| Crystal | Space group | Method | Result |
|---|---|---|---|
| (C6H10N2)Br2 | No. 2 | r2SCAN+rVV10 shifted to the HSE06 gap | RI (long-wavelength limit) 1.80; ε∞ 3.25; refractive index at 589 nm 1.84; birefringence in the long-wavelength limit 0.242; birefringence (λ = 589 nm) 0.268; Abbe coefficient 28 |
| Fe4Zn5 | No. 139 | DFT (r2SCAN) | product of resistivity and electron mean free path along the least favourable axis 12.3 ×10⁻¹⁶ Ω m²; charge-current spin polarization Pj 64 % |